MgCuP in F$\bar{4}$3m | r²SCAN | B$_0$ 97 GPa
V$_3$GeC$_2$ in P6$_3$/mmc | r²SCAN | B$_0$ 201 GPa
EuMoO4 in I41/a | r2SCAN+U+rVV10 | B$_0$ 82 GPa
MgZr(BO$_3$)$_2$ in R$\bar{3}$ | r²SCAN | B$_0$ 149 GPa
MnCoAl$_5$ in P4/mmm | r²SCAN | B$_0$ 109 GPa
Mn2GeI6 in P-31m | r2SCAN+U+rVV10 | B$_0$ 19 GPa
LiSb$_3$O$_4$Cl$_2$ in Amm2 | r²SCAN | B$_0$ 57 GPa
CaAu in Cmcm | r²SCAN | B$_0$ 53 GPa
elpasolite CLYB | r2SCAN+rVV10 | B$_0$ 22 GPa
MnSn in P4/nmm | r²SCAN | B$_0$ 56 GPa
chalcopyrite MgSiP2 in I-42d | LDA | B$_0$ 79 GPa
zinc indium telluride (ZnIn$_2$Te$_4$) in I$\bar{4}$ | r2SCAN+rVV10 | B$_0$ 32 GPa
CaLaCuFeO$_6$ in Pc | r²SCAN | B$_0$ 170 GPa
Au$_3$InBi$_2$ in Cmcm | r²SCAN | B$_0$ 82 GPa
Ba$_2$La$_4$CuPtO$_{10}$ in Cmmm | r2SCAN+U+rVV10 | B$_0$ 128 GPa
TiSnO$_4$ in Cmmm | r²SCAN | B$_0$ 221 GPa
AlVO$_3$ in P$\bar{1}$ | r2SCAN+U | B$_0$ 189 GPa
Na$_2$PdH$_4$ in I4/mmm | r²SCAN | B$_0$ 24 GPa
V$_3$Fe in Fm$\bar{3}$m | r²SCAN | B$_0$ 131 GPa
Ca$_2$LaO$_2$(AsO$_4$) in Cmc2$_1$, nonmagnetic calculation | r²SCAN | B$_0$ 85 GPa
CaIr$_3$B$_2$ in P6/mmm | r²SCAN | B$_0$ 245 GPa
dichlorodifluoromethane (CCl$_2$F$_2$) in Fdd2 | r2SCAN+rVV10 | B$_0$ 9 GPa
MgFe$_3$O$_5$ in Cmcm | r2SCAN+U | B$_0$ 183 GPa
LiRh in P$\bar{6}$m2 | PBEsol | B$_0$ 122 GPa
CaLaNiMoO$_6$ in Pc | r2SCAN+U | B$_0$ 162 GPa
Cu$_2$NiO$_3$ in Pmmn | r2SCAN+U | B$_0$ 127 GPa
Hg$_2$SnSe$_4$ in I$\bar{4}$ | r²SCAN | B$_0$ 30 GPa
NaCl-type hafnium carbide | r²SCAN | B$_0$ 246 GPa; vs experiment: bulk modulus = 241 GPa (298 K)
cubic magnesium peroxide | r²SCAN | B$_0$ 143 GPa
Mn$_6$Co$_5$Ga in Cmmm | r²SCAN | B$_0$ 151 GPa
Li$_3$FeAl$_2$O$_6$ in C2/m | r2SCAN+U | B$_0$ 147 GPa
ScTi$_2$N$_3$ in P$\bar{3}$m1 | r²SCAN | B$_0$ 267 GPa